compound	case	method	remark	result
bare MgO(100)	one impact of a neutral 15 eV Ar atom, incident along the normal, on a line that passes 1.09 Å from O at the top and 1.11 Å from Mg at the top, slab at 0 K, depths below the host's highest atom, negative above it	r2SCAN molecular dynamics	the total energy wasn't well conserved; one trajectory, not a mean	slab kinetic energy at 1.3 fs 0.00 eV; slab kinetic energy at 8.9 fs 0.00 eV; slab kinetic energy at 16.6 fs 0.00 eV; slab kinetic energy at 24.3 fs 0.06 eV; slab kinetic energy at 33.2 fs 1.65 eV; slab kinetic energy at 35.5 fs 2.87 eV
clean W(100) surface	one impact of a neutral 25 eV He atom, incident along the normal, on a line that passes 1.86 Å from W at the top and 1.91 Å from W at the top, slab at 0 K, depths below the host's highest atom, negative above it	r2SCAN molecular dynamics	one trajectory, not a mean	slab kinetic energy at 12.3 fs 0.12 eV; slab kinetic energy at 14.8 fs 0.43 eV; slab kinetic energy at 38.7 fs 1.55 eV; slab kinetic energy at 49.2 fs 3.80 eV; slab kinetic energy at 91.6 fs 2.69 eV; slab kinetic energy at 149.1 fs 7.49 eV
clean Ru(0001) surface	one impact of a neutral 25 eV Cl atom, incident along the normal, aimed at a point 0.1 Å from the highest Ru atom, on a line that passes 0.10 Å from Ru at the top and 1.48 Å from Ru 2.0 Å below the top, slab at 0 K, depths below the host's highest atom, negative above it	r2SCAN molecular dynamics	one trajectory, not a mean	slab kinetic energy at 704 fs 5.02 eV
Si(100)-2×1 fully covered by Cl-Si-Si-Cl dimers	one impact of a neutral 5 eV F atom, incident along the normal, on a line that passes 1.91 Å from Si 1.2 Å below the top and 0.14 Å from Si 2.5 Å below the top, slab at 0 K, depths below the host's highest atom, negative above it	r2SCAN molecular dynamics	the total energy wasn't well conserved; one trajectory, not a mean	slab kinetic energy at 50.4 fs 0.10 eV; slab kinetic energy at 57.8 fs 0.10 eV; slab kinetic energy at 68.1 fs 2.12 eV; slab kinetic energy at 137.7 fs 1.89 eV; slab kinetic energy at 179.2 fs 3.52 eV; slab kinetic energy at 262.7 fs 3.76 eV